Simulation summary

r2SCAN meta-GGA run on H_i defect in amorphous Sn-Zn oxide, cation ratio Sn:Zn = 1:2, total charge +1, hydroxyl with metal–O distances 2.00 Å (Zn), 2.07 Å (Sn), 2.25 Å (Zn), H lying 2.23 Å from the nearest other O (remark: a learned potential made the glass; this method's wavenumbers just missed their lab check) finished: harmonic O-H stretch wavenumber = 3676 cm-1, O-H bond length = 0.970 Å, Bader charge of H = 0.60 e